## C20H10N2 [P-1], at 4.5 GPa
r²SCAN+D3(BJ) results
remark: without LO-TO splitting
highest zone-center phonon: 3273 cm-1

## NiCu6 intermetallic [R-3]
HSE06 results
remark: without LO-TO splitting
highest zone-center phonon: 229 cm-1

## Mg4CdHgS6 [P1]
MACE-MPA-0 (machine-learned potential) results
remark: without LO-TO splitting
highest zone-center phonon: 320 cm-1

## MgTaPt6 [P4/mmm]
PBEsol results
remark: without LO-TO splitting
highest zone-center phonon: 285 cm-1

## BaZnInGa2 intermetallic [Imm2]
PET-OMAD-S (machine-learned potential) results
remark: without LO-TO splitting
highest zone-center phonon: 185 cm-1

## Pt2Ga intermetallic [P63/mmc]
PBEsol results
remark: without LO-TO splitting
highest zone-center phonon: 226 cm-1

## platinum selenide Pt3Se4 [C2/m]
PBEsol results
remark: without LO-TO splitting
highest zone-center phonon: 216 cm-1

## Sr5Bi2OS [P4/mmm]
PBEsol results
remark: without LO-TO splitting
highest zone-center phonon: 320 cm-1

## Sr2CaAl7 intermetallic [P-4m2]
PBEsol results
remark: without LO-TO splitting
highest zone-center phonon: 350 cm-1

## Sr2CaB6O12 [R-3]
MACE-MPA-0 (machine-learned potential) results
remark: without LO-TO splitting
highest zone-center phonon: 1486 cm-1

## Y3AuZn2Al3 [P-62m]
SevenNet-l3i5 (machine-learned potential) results
remark: without LO-TO splitting
highest zone-center phonon: 245 cm-1

## indium yttrium oxide InYO2 [Cccm]
MACE-MPA-0 (machine-learned potential) results
remark: without LO-TO splitting
highest zone-center phonon: 493 cm-1

## Sr2Pd3CuBi4 [P-4m2]
SevenNet-0 (machine-learned potential) results
remark: without LO-TO splitting
highest zone-center phonon: 149 cm-1

## PdNiCuIn intermetallic [Pmmm]
N12 results
remark: without LO-TO splitting
highest zone-center phonon: 219 cm-1

## indium tin telluride In4SnTe4 [Pa-3]
LDA results
remark: without LO-TO splitting
highest zone-center phonon: 193 cm-1

## V5RhAl2 intermetallic [P-4m2]
MACE-MPA-0 (machine-learned potential) results
remark: without LO-TO splitting
highest zone-center phonon: 329 cm-1

## ordered Rb0.8K0.2I [Immm]
PBEsol results
remark: without LO-TO splitting
highest zone-center phonon: 107 cm-1

## Mo2RhNi [P4/mmm]
PBEsol results
remark: without LO-TO splitting
highest zone-center phonon: 226 cm-1

## Mn4FeIr3 [I4/mmm]
r²SCAN results
remark: without LO-TO splitting
highest zone-center phonon: 285 cm-1

## TaPt3 intermetallic [I4/mmm]
r²SCAN results
remark: without LO-TO splitting
highest zone-center phonon: 180 cm-1

## Pt2NiAl3 [R3m]
PET-OMat-S (machine-learned potential) results
remark: without LO-TO splitting
highest zone-center phonon: 312 cm-1

## AlGaS2Se [Cmc21]
MACE-MPA-0+D3(BJ) (machine-learned potential) results
remark: without LO-TO splitting
highest zone-center phonon: 383 cm-1

## Ga6As5Sb [P3m1]
GFN1-xTB (tight binding) results
remark: without LO-TO splitting
highest zone-center phonon: 246 cm-1

## Ta4FeZn intermetallic [P4/mmm]
MACE-MPA-0 (machine-learned potential) results
remark: without LO-TO splitting
highest zone-center phonon: 169 cm-1